amorphous SiO2 with a surface OH density of 4.1 nm⁻², loss peak (mostly the O-H stretch of hydrogen-bonded OH bonded to Si) in the infrared difference spectrum (after less before, reacting groups only, field normal to the surface, 20 cm-1 line width) of the step O-H* + SiMe3(NC4H8) → O-SiMe2(NC4H8)* + CH4, computational cell 1.5 nm² in area | r2SCAN+rVV10 (remark: such values missed their lab check in r2SCAN+rVV10; one small patch, and a learned potential made the glass; the product may have lower forms) | harmonic wavenumber: 3516 cm-1